formula; space group; case; functional; ionization energy [eV]
(1 0 0)-oriented CdBiS2Br surface; C2/m, #12; 19.9 Å thick film; DFT (PBEsol); 4.93